Calculations on Pt8CoAuZn6 (Cmmm) with SevenNet-l3i5 (machine-learned potential) yield a formation energy of -0.42 eV/atom.

Calculations on the (110) Cu2MgSiS2Se2 surface (Fmm2) (5.5 Å thin film) with N12-SX yield a theoretical smallest direct gap of 2.738 eV.

With DFT (r2SCAN), we obtain for Nb2SnBaO8 (C2/m) a volume of 17.3 Å³/atom.

With DFT (PBEsol), we obtain for the (100) surface of BaAgF5 (P-1) (8.3 Å film) an ionization potential of 6.93 eV.

With optB86b-vdW, we obtain for the (0001) ZrFe6Ge4 surface (R-3m) (19.7 Å thin film) (remark: not the ground state) a density of states within about 0.2 eV of the Fermi level of 1.065 states/eV per atom, a spin polarisation near the Fermi level of -14.26 % and a largest spin moment on one atom of 2.314 μB.

With hybrid DFT (HSE06), we obtain for Ga_B in Os2LaB2 (Fddd) (1/12 substitution) a density of states within about 0.4 eV of the Fermi level of 0.312 states/eV per atom.

Calculations on the (010) BiAlCa2O6 surface (P2_1/c) (11.1 Å thin film) with DFT (PBEsol) yield an electron affinity of 5.33 eV.

With DFT (PBEsol), we obtain for Al2SeSTe (Cc) a formation energy of -0.77 eV/atom.

Calculations on the (11-20) SnZr4C2Se surface (P-6m2) (5.1 Å thin film) with hybrid DFT (HSE06) yield a density of states within about 0.2 eV of the Fermi level of 0.392 states/eV per atom.

Calculations on Al5Zn3 (R-3m) with HISS yield a density of states within about 0.4 eV of the Fermi level of 0.266 states/eV per atom.

Calculations on the (110) NiRuY2 surface (Fm-3m) (4.7 Å thin film) with DFT (r2SCAN) yield a surface energy of 1.28 J/m2.

With SevenNet-l3i5 (machine-learned potential), we obtain for Co_i[0] in CoRb2Se2 (Ibam) (30-atom cell, chemical potentials of the pure elements) (remark: not the ground state) a formation energy of 1.33 eV.

With DFT (PBEsol), we obtain for the (10-10) AlNi5 surface (P-62m) (7.4 Å thin film) a density of states within about 0.2 eV of the Fermi level of 1.526 states/eV per atom, a spin polarisation near the Fermi level of -59.57 % and a largest spin moment on one atom of 0.417 μB.

Calculations on the (100) GaTi3C surface (P4/mbm) (5.8 Å thin film) with hybrid DFT (HSE06) yield a density of states within about 0.2 eV of the Fermi level of 0.354 states/eV per atom.

Calculations on Ni7Pt2FeMn (Cm) with DFT (r2SCAN) yield a density of 11.52 g/cm³, a mean distance to the nearest neighbour of 2.488 Å, a lattice constant a of 8.159 Å, a lattice constant b of 3.615 Å, a lattice constant c of 9.244 Å and a β of the conventional cell of 105.4 °.

Calculations on Y substituting for Ba in Ba2Ag3Sn5 (C222) (1 in 6) with DFT (r2SCAN) yield a substitution energy of 1.52 eV.

With HSEsol, we obtain for a (11-20) film of SrHgO2 (about 12 Å thick, with Mg for the outermost Hg) an electron affinity of 1.79 eV.

With DFT (PBEsol), we obtain for Ir3Mn (Pm-3m) a density of states within about 0.4 eV of the Fermi level of 0.957 states/eV per atom, a spin polarisation near the Fermi level of 35.34 % and a largest spin moment on one atom of 2.345 μB.

Calculations on B_Si (site 3 of 7) in GeSi5 (Pmm2) (2.5% B substitution) with DFT (LDA) yield a theoretical widest gap near the Fermi level of 0.328 eV and a theoretical gap between filled and empty levels of 0.000 eV.

Calculations on the (100) SnSc5Te5 surface (C2/m) (12.2 Å thin film) with BEEF-vdW yield a density of states within about 0.2 eV of the Fermi level of 0.440 states/eV per atom.

Calculations on SnPd8Pt2 (C2/m) with DFT (PBEsol) yield a lowest optical phonon at the zone centre (negative if imaginary) of 89.92 cm⁻¹.

With PET-OMat-S (machine-learned potential), we obtain for Ga3InAs2P2 (Pmm2) a volume of 23.6 Å³/atom.

With DFT (r2SCAN), we obtain for V_Y[0] (next to 1 Ga and 7 Zn) in GaZn3Y4 (R-3m) (32-atom cell, chemical potentials of the pure elements) a formation energy of 2.42 eV.

With DFT (PBEsol), we obtain for SnCs2Br3ClI2 (Fmm2) (remark: doubtful) a hole mass (harmonic mean over directions) of 0.871 m_e.